crystal & space group & method & result \\
\hline
Br1 H2 U1 & R-3m, No. 166 & r2SCAN+rVV10 & electron density of states mass 4.1 m_e; effective density of conduction states at 300 K 2.1e+20 per cm³; distance to the next conduction band of its spin 0.77 eV; hole mass 1.3 m_e; hole density of states mass 2.1 m_e; effective density of valence states at 300 K 7.8e+19 per cm³ \\
ordered Cs$_{1.5}$Rb$_{0.5}$AuP & Pm & r2SCAN+rVV10 & electron density of states mass 0.39 m_e; effective density of conduction states at 300 K 6.1e+18 per cm³; distance to the next conduction band 0.73 eV; hole mass 1.3 m_e; hole density of states mass 1.3 m_e; effective density of valence states at 300 K 3.9e+19 per cm³ \\
Cs$_{3}$PaSe$_{4}$ & Cmmm & r2SCAN+rVV10 & electron density of states mass 13 m_e; effective density of conduction states at 300 K 1.2e+21 per cm³; distance to the next conduction band 0.00 eV; hole mass 1.0 m_e; hole density of states mass 1.3 m_e; effective density of valence states at 300 K 3.6e+19 per cm³ \\
C3H9NOSi & P21/c & r2SCAN+rVV10 & electron density of states mass 4.3 m_e; effective density of conduction states at 300 K 2.2e+20 per cm³; distance to the next conduction band 0.00 eV; hole mass 7.3 m_e; hole density of states mass 9.9 m_e; effective density of valence states at 300 K 7.8e+20 per cm³ \\
Li$_{2}$PbHfF$_{8}$ & I$\bar{4}$ & DFT (r2SCAN) & electron density of states mass 7.4 m_e; effective density of conduction states at 300 K 5.1e+20 per cm³; distance to the next conduction band 0.01 eV; hole mass 8.0 m_e; hole density of states mass 10 m_e; effective density of valence states at 300 K 7.9e+20 per cm³ \\
silver tellurate & C2/c & DFT (r2SCAN) & electron density of states mass 0.35 m_e; effective density of conduction states at 300 K 5.2e+18 per cm³; distance to the next conduction band 0.95 eV; hole mass 5.3 m_e; hole density of states mass 9.0 m_e; effective density of valence states at 300 K 6.8e+20 per cm³ \\
KNiNpS$_{3}$ & Cmcm & DFT (r2SCAN) & electron density of states mass 9.5 m_e; effective density of conduction states at 300 K 7.4e+20 per cm³; distance to the next conduction band of its spin 0.34 eV; hole mass 2.3 m_e; hole density of states mass 5.7 m_e; effective density of valence states at 300 K 3.4e+20 per cm³ \\
Tl$_{3}$PrTm$_{2}$Se$_{6}$ & C2/m & r2SCAN+rVV10 & electron density of states mass 3.6 m_e; effective density of conduction states at 300 K 1.7e+20 per cm³; distance to the next conduction band 0.03 eV; hole mass 0.28 m_e; hole density of states mass 0.31 m_e; effective density of valence states at 300 K 4.2e+18 per cm³ \\
MnIn$_{2}$Br$_{6}$Cl$_{2}$ & C2/m & r2SCAN+U+rVV10 & electron density of states mass 0.44 m_e; effective density of conduction states at 300 K 7.4e+18 per cm³; distance to the next conduction band of its spin 0.62 eV; hole mass 17 m_e; hole density of states mass 9.6 m_e; effective density of valence states at 300 K 7.5e+20 per cm³ \\
Rb$_{2}$Ca(SeO$_{3}$)$_{2}$ & R$\bar{3}$m & r2SCAN+rVV10 & electron density of states mass 3.4 m_e; effective density of conduction states at 300 K 1.6e+20 per cm³; distance to the next conduction band 0.53 eV; hole mass 1.6 m_e; hole density of states mass 1.8 m_e; effective density of valence states at 300 K 5.9e+19 per cm³ \\
Li$_{2}$ZnRhF$_{8}$ & Cmmm & DFT (r2SCAN) & electron density of states mass 18 m_e; effective density of conduction states at 300 K 1.9e+21 per cm³; distance to the next conduction band of its spin 2.30 eV; distance to the conduction bottom of the other spin 2.03 eV; hole mass 5.9 m_e; hole density of states mass 5.8 m_e \\
RbBeAmF$_{6}$ & P2$_{1}$/m & DFT (r2SCAN) & electron density of states mass 34 m_e; effective density of conduction states at 300 K 5e+21 per cm³; distance to the next conduction band of its spin 2.63 eV; hole density of states mass 49 m_e; effective density of valence states at 300 K 8.7e+21 per cm³; distance to the next valence band of its spin 0.02 eV \\
Rb$_{2}$KAs$_{2}$Cl$_{9}$ & P321 & r2SCAN+rVV10 & electron density of states mass 1.6 m_e; effective density of conduction states at 300 K 5.1e+19 per cm³; distance to the next conduction band 0.19 eV; hole mass 1.1 m_e; hole density of states mass 1.7 m_e; effective density of valence states at 300 K 5.3e+19 per cm³ \\
C$_{2}$H$_{5}$CuO$_{4}$P & P2$_{1}$/c & r2SCAN+rVV10 & electron density of states mass 17 m_e; effective density of conduction states at 300 K 1.8e+21 per cm³; distance to the next conduction band of its spin 0.04 eV; hole mass 15 m_e; hole mass within layers 11 m_e; hole density of states mass 14 m_e \\
InTaVO$_{6}$ & C2/c & r2SCAN+U & electron density of states mass 2.8 m_e; effective density of conduction states at 300 K 1.2e+20 per cm³; distance to the next conduction band of its spin 0.08 eV; distance to the conduction bottom of the other spin 0.62 eV; hole mass 11 m_e; hole density of states mass 13 m_e \\
SrAg$_{2}$ZnF$_{6}$ & P2$_{1}$/c & DFT (r2SCAN) & electron density of states mass 0.49 m_e; effective density of conduction states at 300 K 8.7e+18 per cm³; distance to the next conduction band 2.11 eV; hole mass 9.7 m_e; hole density of states mass 9.5 m_e; effective density of valence states at 300 K 7.4e+20 per cm³ \\